DFT results

Task: estimate the GAM result for BaCuSeO6 in P312.
Answer: density of electronic states g(E) within roughly 0.2 eV on either side of the Fermi level 0.669 states/eV per atom

Q: What does r2SCAN give for RuO₂ in P4₂/mnm, #136 (-1% biaxial strain in the (001) plane)?
A: The density of electronic states g(E) within roughly 0.2 eV on either side of the Fermi level is 0.491 states/eV per atom, the E_strain is 3.133 meV atom⁻¹ and the direction-averaged in-plane stress σip (positive for tension) is -4.605 GPa.

Q: What does PBEsol give for Ni₂CuAl₅ in Imm2, #44 (on the lattice of Ni2AgAl5)?
A: The density of electronic states g(E) within roughly 0.2 eV on either side of the Fermi level is 0.435 states/eV per atom.

Task: estimate the HSE06 result for LaPd₄Al₃ in C2/m, #12 (+2% biaxial strain in the (0001) plane, other dimensions held).
Answer: density of electronic states g(E) within roughly 0.2 eV on either side of the Fermi level 0.376 states/eV per atom

Q: What does N12 give for PtCoNi in P3m1?
A: The density of electronic states g(E) within roughly 0.2 eV on either side of the Fermi level is 1.217 states/eV per atom, the spin polarization around the Fermi energy is -68.38 % and the maximum local spin moment is 1.778 Bohr magnetons.

Q: What does PBEsol give for V₃GeN in Cmcm, #63 (+3.6% biaxial strain in the (001) plane)?
A: The density of electronic states g(E) within roughly 0.2 eV on either side of the Fermi level is 0.797 states/eV per atom, the E_strain is 24.38 meV atom⁻¹ and the direction-averaged in-plane stress σip (positive for tension) is 9.235 GPa.

Q: What does PBEsol give for ScCoTiSi₂ in C2/m, #12 (+2% biaxial strain in the (100) plane)?
A: The density of electronic states g(E) within roughly 0.2 eV on either side of the Fermi level is 0.660 states/eV per atom, the E_strain is 9.724 meV atom⁻¹ and the direction-averaged in-plane stress σip (positive for tension) is 5.304 GPa.

Task: estimate the HSE06 result for SrIr₄P₃ in P4/mmm, #123.
Answer: density of electronic states g(E) within roughly 0.2 eV on either side of the Fermi level 0.247 states/eV per atom

Task: estimate the r2SCAN result for ScPt₂Ga₇ in I4/mmm, #139 (-1.2% biaxial strain in the (110) plane).
Answer: density of electronic states g(E) within roughly 0.2 eV on either side of the Fermi level 0.258 states/eV per atom and direction-averaged in-plane stress σip (positive for tension) -1.800 GPa

Task: estimate the HSE06 result for HfSnMnN in Cmcm, #63.
Answer: density of electronic states g(E) within roughly 0.2 eV on either side of the Fermi level 0.485 states/eV per atom

Q: What does r2SCAN give for CoCu₄In in F4̄3m, #216 (+0.8% biaxial strain in the (001) plane) (remark: doubtful: the average over energy may be far from the value at the Fermi level itself, and can even change the other way)?
A: The density of electronic states g(E) within roughly 0.2 eV on either side of the Fermi level is 0.827 states/eV per atom.

Task: estimate the TM result for SnTe2 in R-3m (at 2 GPa).
Answer: density of electronic states g(E) within roughly 0.2 eV on either side of the Fermi level 0.417 states/eV per atom

Q: What does r2SCAN give for W₂Co₃Ni₃ in R32, #155 (+1.5% biaxial strain in the (0001) plane)?
A: The density of electronic states g(E) within roughly 0.2 eV on either side of the Fermi level is 0.691 states/eV per atom, the E_strain is 7.035 meV atom⁻¹ and the direction-averaged in-plane stress σip (positive for tension) is 6.434 GPa.

Task: estimate the PBEsol result for WPdTe₃Se in P3m1, #156.
Answer: density of electronic states g(E) within roughly 0.2 eV on either side of the Fermi level 0.439 states/eV per atom, GH 17.17 GPa, Young's modulus (Voigt–Reuss–Hill average) 44.75 GPa, c11 102.4 GPa, c12 26.04 GPa and c13 32.47 GPa

Task: estimate the LDA result for Hf₂CoNi₃Si₄ in Cm, #8 (+2.25% shear strain between [001] and [010]).
Answer: density of electronic states g(E) within roughly 0.2 eV on either side of the Fermi level 0.679 states/eV per atom

Q: What does r2SCAN give for ZrHf₂N in P4/nmm, #129?
A: The density of electronic states g(E) within roughly 0.2 eV on either side of the Fermi level is 0.591 states/eV per atom, the GH is 87.50 GPa, the Young's modulus (Voigt–Reuss–Hill average) is 218.6 GPa, the c11 is 278.2 GPa, the c12 is 83.06 GPa and the c13 is 100.0 GPa.

Q: What does HSE06 give for Pt₅PbP in P4/mmm, #123 (+2.4% biaxial strain in the (110) plane, other dimensions held)?
A: The density of electronic states g(E) within roughly 0.2 eV on either side of the Fermi level is 0.249 states/eV per atom, the E_strain is 24.32 meV atom⁻¹ and the direction-averaged in-plane stress σip (positive for tension) is 9.232 GPa.

Q: What does LAK give for Ti₄NiGaN₂ in P6̄m2, #187 (-1.5% uniaxial strain along [1-100], other dimensions held)?
A: The density of electronic states g(E) within roughly 0.2 eV on either side of the Fermi level is 0.609 states/eV per atom.

Q: What does PBEsol give for Co₇Ga₃ in C2/m, #12?
A: The density of electronic states g(E) within roughly 0.2 eV on either side of the Fermi level is 0.995 states/eV per atom, the spin polarization around the Fermi energy is -46.96 %, the GH is 66.23 GPa, the Young's modulus (Voigt–Reuss–Hill average) is 179.4 GPa, the maximum local spin moment is 1.673 Bohr magnetons and the νH is 0.355.

Q: What does PBEsol give for Ta₅Cr₃ in P4/mmm, #123?
A: The density of electronic states g(E) within roughly 0.2 eV on either side of the Fermi level is 1.128 states/eV per atom, the GH is 51.63 GPa, the Young's modulus (Voigt–Reuss–Hill average) is 143.9 GPa, the c11 is 357.8 GPa, the c12 is 154.9 GPa and the c13 is 165.3 GPa.

Q: What does GFN1-xTB (tight binding) give for PbSi₃C₂Ge₂ in P4̄m2, #115?
A: The density of electronic states g(E) within roughly 0.2 eV on either side of the Fermi level is 0.227 states/eV per atom.

Q: What does r2SCAN give for Hf₅Bi₄ in I4/m, #87?
A: The density of electronic states g(E) within roughly 0.2 eV on either side of the Fermi level is 0.947 states/eV per atom.

Q: What does r2SCAN give for CsCl-type InTe?
A: The density of electronic states g(E) within roughly 0.2 eV on either side of the Fermi level is 0.602 states/eV per atom and the Fermi-surface average of vF is 7.319 10⁵ m/s.

Task: estimate the AM05 result for WInO₄ in Cmmm, #65 (-2% uniaxial strain along [010]).
Answer: density of electronic states g(E) within roughly 0.2 eV on either side of the Fermi level 0.223 states/eV per atom

Task: estimate the TM result for TiPt₂Al₄ in R3̄m, #166.
Answer: density of electronic states g(E) within roughly 0.2 eV on either side of the Fermi level 0.532 states/eV per atom, spin polarization around the Fermi energy 60.85 % and maximum local spin moment 0.545 Bohr magnetons

Task: estimate the SCAN+rVV10 result for CaY₂TiP₄ in P2/m, #10.
Answer: density of electronic states g(E) within roughly 0.2 eV on either side of the Fermi level 0.150 states/eV per atom

Task: estimate the PBEsol+SOC result for La2Ni4CoSi3 in P-4m2.
Answer: density of electronic states g(E) within roughly 0.2 eV on either side of the Fermi level 0.908 states/eV per atom, maximum local spin moment 1.613 Bohr magnetons and magnitude of the largest atomic orbital magnetic moment 0.124 Bohr magnetons

Q: What does SCAN+rVV10 give for Ru₃Ni₂ in R3̄m, #166?
A: The density of electronic states g(E) within roughly 0.2 eV on either side of the Fermi level is 1.080 states/eV per atom, the spin polarization around the Fermi energy is -26.92 % and the maximum local spin moment is 0.703 Bohr magnetons.

Q: What does r2SCAN give for Ni₃AuIn₂ in P6/mmm, #191 (-2.4% biaxial strain in the (0001) plane)?
A: The density of electronic states g(E) within roughly 0.2 eV on either side of the Fermi level is 0.758 states/eV per atom, the E_strain is 17.09 meV atom⁻¹ and the direction-averaged in-plane stress σip (positive for tension) is -7.357 GPa.

Task: estimate the HSE06 result for Hf₂TiO in Cc, #9.
Answer: density of electronic states g(E) within roughly 0.2 eV on either side of the Fermi level 0.237 states/eV per atom, GH 80.14 GPa, Young's modulus (Voigt–Reuss–Hill average) 206.0 GPa, νH 0.285, polycrystalline longitudinal sound velocity 4.942 km s⁻¹ and aggregate shear-wave velocity VS 2.711 km s⁻¹

Q: What does PBEsol give for Fe₃Co₂Ni₅ in P3m1, #156?
A: The density of electronic states g(E) within roughly 0.2 eV on either side of the Fermi level is 1.259 states/eV per atom, the spin polarization around the Fermi energy is -47.22 % and the maximum local spin moment is 2.358 Bohr magnetons.

Q: What does LDA give for GaS in Fm3̄m, #225 (on the lattice of GaSe)?
A: The density of electronic states g(E) within roughly 0.2 eV on either side of the Fermi level is 0.477 states/eV per atom, the Fermi-surface average of vF is 7.895 10⁵ m/s, the c11 is 28.08 GPa, the c12 is 49.33 GPa and the c44 is 27.02 GPa.